When HfLi2Au2Hg in Cm is calculated with HSE06 (remark: doubtful: the cell and its end members may not have kept one structure), the enthalpy of mixing ΔH_mix from the C2/m end members HfAu4Hg and HfLi4Hg is -218.6 meV per atom.